Simulation summary

SevenNet-l3i5 (machine-learned potential) predicts that Mo9Nb2Ti (No. 71) has an energy of formation of -0.11 eV/atom.
PET-OMAD-S (machine-learned potential) predicts that In3Al2P3As2 (R3m) has an energy of formation of -0.29 eV/atom.
HSE06 gives Al2STe2 (No. 44) an energy of formation of -0.74 eV/atom.
r2SCAN-L gives B3RbS5 (No. 1) (remark: doubtful: it includes the strain energy of another functional's geometry) an energy of formation of -0.76 eV/atom.
PBEsol predicts that Ni4SbSn3 (No. 8) has an energy of formation of -0.33 eV/atom.
r2SCAN+D3(BJ) predicts that C10H10Au2Cl2N2O2 (P-1) has an energy of formation of -0.19 eV/atom.
r2SCAN gives GaU (No. 187) (remark: doubtful) an energy of formation of -0.16 eV/atom.
LAK predicts that CoNiPd2Si4 (No. 6) (remark: doubtful: it includes the strain energy of another functional's geometry) has an energy of formation of -0.22 eV/atom.
rVV10 gives C7H6N4Se (No. 2) an energy of formation of 0.09 eV/atom.
optB88-vdW gives Hf3PtSe7Te (No. 156) (remark: doubtful: it includes the strain energy of another functional's geometry) an energy of formation of -1.14 eV/atom.
PBEsol predicts that NSc6Sn2 (No. 164) has an energy of formation of -0.93 eV/atom.
SevenNet-l3i5 (machine-learned potential) gives CaGaSn (P63/mmc) an energy of formation of -0.50 eV/atom.